Simulation summary

HSE06 gives NbW4CrN6 [P-6m2] (spins alternating (0001) planes) (remark: doubtful: the cells may be in different spin or electronic states, so their differences needn't come from the stated change) a total energy with respect to the ferromagnetically initialized calculation of 1.69 meV per Cr atom.
RPA@PBEsol predicts that tetragonal CrAl4 [I4/m] (NSP calculation) (remark: doubtful: it includes the strain energy of another functional's geometry) has a total energy with respect to the ferromagnetically initialized calculation of 10.70 meV per Cr atom.
LDA gives orthorhombic CrAl2 [Pnma] (NSP calculation) (remark: doubtful: it includes the strain energy of another functional's geometry) a total energy with respect to the ferromagnetically initialized calculation of 26.16 meV per Cr atom.
HSE06 predicts that tetragonal CrPd8 [I4/mmm] (magnetic moments reversed on every other (101) plane) (remark: doubtful: it includes the strain energy of another functional's geometry) has a total energy with respect to the ferromagnetically initialized calculation of -122.3 meV per Cr atom.
HSE06 gives CrGaBr2F [P4/mmm] (spins alternating (100) planes) (remark: doubtful: it includes the strain energy of another functional's geometry) a total energy with respect to the ferromagnetically initialized calculation of -16.64 meV per Cr atom.
HSE06 predicts that orthorhombic Hf3Cr2In3 [Immm] (NSP calculation) (remark: doubtful: it includes the strain energy of another functional's geometry) has a total energy with respect to the ferromagnetically initialized calculation of 1257 meV per Cr atom.
LDA+U gives RbLi2CrO4 [I-42m] (no spin) (remark: doubtful: it includes the strain energy of another functional's geometry) a total energy with respect to the ferromagnetically initialized calculation of 758.5 meV per Cr atom.
MS0 predicts that orthorhombic ordered CrTeBr0.5I0.5 [Pmm2] (NSP calculation) (remark: doubtful: it includes the strain energy of another functional's geometry) has a total energy with respect to the ferromagnetically initialized calculation of 2064 meV per Cr atom.